{"compound": "hexagonal Y5Pt3", "space_group": "#193", "method": "PBEsol, harmonic", "PBEsol frequency of the lowest zone-center optical mode (imaginary given as negative) [cm⁻¹]": -35, "highest Γ-point phonon frequency without LO-TO splitting (PBEsol) [cm⁻¹]": 225, "lowest cell-doubling zone-boundary phonon frequency from PBEsol (imaginary frequencies given as negative) [cm⁻¹]": -34, "PBEsol frequency of the most unstable phonon mode (negative, or 0 if no mode is unstable) [cm⁻¹]": -35, "PBEsol highest phonon frequency ω_max [cm⁻¹]": 227}
{"compound": "B2 LaZn", "system": "element: Zn", "method": "PBEsol, harmonic", "PBEsol frequency of the lowest zone-center optical mode (imaginary given as negative) [cm⁻¹]": 122, "highest Γ-point phonon frequency without LO-TO splitting (PBEsol) [cm⁻¹]": 122, "lowest cell-doubling zone-boundary phonon frequency from PBEsol (imaginary frequencies given as negative) [cm⁻¹]": -15, "PBEsol frequency of the most unstable phonon mode (negative, or 0 if no mode is unstable) [cm⁻¹]": -15, "PBEsol highest phonon frequency ω_max [cm⁻¹]": 133}
{"compound": "ScBr", "space_group": "R-3m", "method": "PBEsol, harmonic", "PBEsol frequency of the lowest zone-center optical mode (imaginary given as negative) [cm⁻¹]": 55, "highest Γ-point phonon frequency without LO-TO splitting (PBEsol) [cm⁻¹]": 307, "lowest cell-doubling zone-boundary phonon frequency from PBEsol (imaginary frequencies given as negative) [cm⁻¹]": 10, "PBEsol frequency of the most unstable phonon mode (negative, or 0 if no mode is unstable) [cm⁻¹]": 0, "PBEsol highest phonon frequency ω_max [cm⁻¹]": 307, "mean vibrational frequency calculated with the PBEsol functional [cm⁻¹]": 147}
{"compound": "Pt3AuB", "space_group": "P-62m", "system": "element: Pt", "method": "PBEsol, harmonic", "PBEsol frequency of the lowest zone-center optical mode (imaginary given as negative) [cm⁻¹]": 20, "highest Γ-point phonon frequency without LO-TO splitting (PBEsol) [cm⁻¹]": 527, "lowest cell-doubling zone-boundary phonon frequency from PBEsol (imaginary frequencies given as negative) [cm⁻¹]": 14, "PBEsol frequency of the most unstable phonon mode (negative, or 0 if no mode is unstable) [cm⁻¹]": 0, "PBEsol highest phonon frequency ω_max [cm⁻¹]": 645, "mean vibrational frequency calculated with the PBEsol functional [cm⁻¹]": 185}
{"compound": "Sr2BiVO6", "space_group": "Cmc21", "method": "PBEsol, harmonic", "PBEsol frequency of the lowest zone-center optical mode (imaginary given as negative) [cm⁻¹]": 65, "highest Γ-point phonon frequency without LO-TO splitting (PBEsol) [cm⁻¹]": 835, "lowest cell-doubling zone-boundary phonon frequency from PBEsol (imaginary frequencies given as negative) [cm⁻¹]": 30, "PBEsol frequency of the most unstable phonon mode (negative, or 0 if no mode is unstable) [cm⁻¹]": 0, "PBEsol highest phonon frequency ω_max [cm⁻¹]": 859, "mean vibrational frequency calculated with the PBEsol functional [cm⁻¹]": 312}
{"compound": "TaNi2", "space_group": "I4/mmm", "method": "PBEsol, harmonic", "PBEsol frequency of the lowest zone-center optical mode (imaginary given as negative) [cm⁻¹]": 176, "highest Γ-point phonon frequency without LO-TO splitting (PBEsol) [cm⁻¹]": 256, "lowest cell-doubling zone-boundary phonon frequency from PBEsol (imaginary frequencies given as negative) [cm⁻¹]": -16, "PBEsol frequency of the most unstable phonon mode (negative, or 0 if no mode is unstable) [cm⁻¹]": -16, "PBEsol highest phonon frequency ω_max [cm⁻¹]": 271}
{"compound": "orthorhombic CaVO3", "space_group": "Pnma", "system": "element: O", "method": "PBEsol, harmonic", "PBEsol frequency of the lowest zone-center optical mode (imaginary given as negative) [cm⁻¹]": 134, "highest Γ-point phonon frequency without LO-TO splitting (PBEsol) [cm⁻¹]": 761, "lowest cell-doubling zone-boundary phonon frequency from PBEsol (imaginary frequencies given as negative) [cm⁻¹]": 98, "PBEsol frequency of the most unstable phonon mode (negative, or 0 if no mode is unstable) [cm⁻¹]": 0, "PBEsol highest phonon frequency ω_max [cm⁻¹]": 761, "mean vibrational frequency calculated with the PBEsol functional [cm⁻¹]": 353}
{"compound": "monoclinic CdSe2O5", "space_group": "#15", "method": "PBEsol, harmonic", "PBEsol frequency of the lowest zone-center optical mode (imaginary given as negative) [cm⁻¹]": -15, "highest Γ-point phonon frequency without LO-TO splitting (PBEsol) [cm⁻¹]": 844, "lowest cell-doubling zone-boundary phonon frequency from PBEsol (imaginary frequencies given as negative) [cm⁻¹]": -28, "PBEsol frequency of the most unstable phonon mode (negative, or 0 if no mode is unstable) [cm⁻¹]": -28, "PBEsol highest phonon frequency ω_max [cm⁻¹]": 878}
{"compound": "orthorhombic BaV2O6", "space_group": "#21", "method": "PBEsol, harmonic", "PBEsol frequency of the lowest zone-center optical mode (imaginary given as negative) [cm⁻¹]": -28, "highest Γ-point phonon frequency without LO-TO splitting (PBEsol) [cm⁻¹]": 984, "lowest cell-doubling zone-boundary phonon frequency from PBEsol (imaginary frequencies given as negative) [cm⁻¹]": -37, "PBEsol frequency of the most unstable phonon mode (negative, or 0 if no mode is unstable) [cm⁻¹]": -37, "PBEsol highest phonon frequency ω_max [cm⁻¹]": 1016}
{"compound": "trigonal KSn2", "space_group": "#164", "method": "PBEsol, harmonic", "PBEsol frequency of the lowest zone-center optical mode (imaginary given as negative) [cm⁻¹]": 92, "highest Γ-point phonon frequency without LO-TO splitting (PBEsol) [cm⁻¹]": 168, "lowest cell-doubling zone-boundary phonon frequency from PBEsol (imaginary frequencies given as negative) [cm⁻¹]": -25, "PBEsol frequency of the most unstable phonon mode (negative, or 0 if no mode is unstable) [cm⁻¹]": -25, "PBEsol highest phonon frequency ω_max [cm⁻¹]": 171}
{"compound": "trigonal AlSiTe3", "space_group": "#162", "method": "PBEsol, harmonic", "PBEsol frequency of the lowest zone-center optical mode (imaginary given as negative) [cm⁻¹]": 60, "highest Γ-point phonon frequency without LO-TO splitting (PBEsol) [cm⁻¹]": 495, "lowest cell-doubling zone-boundary phonon frequency from PBEsol (imaginary frequencies given as negative) [cm⁻¹]": 15, "PBEsol frequency of the most unstable phonon mode (negative, or 0 if no mode is unstable) [cm⁻¹]": 0, "PBEsol highest phonon frequency ω_max [cm⁻¹]": 497, "mean vibrational frequency calculated with the PBEsol functional [cm⁻¹]": 169}
{"compound": "hexagonal DyNiIn", "space_group": "#189", "system": "element: Ni", "method": "PBEsol, harmonic", "PBEsol frequency of the lowest zone-center optical mode (imaginary given as negative) [cm⁻¹]": 79, "highest Γ-point phonon frequency without LO-TO splitting (PBEsol) [cm⁻¹]": 210, "lowest cell-doubling zone-boundary phonon frequency from PBEsol (imaginary frequencies given as negative) [cm⁻¹]": 47, "PBEsol frequency of the most unstable phonon mode (negative, or 0 if no mode is unstable) [cm⁻¹]": 0, "PBEsol highest phonon frequency ω_max [cm⁻¹]": 225, "mean vibrational frequency calculated with the PBEsol functional [cm⁻¹]": 119}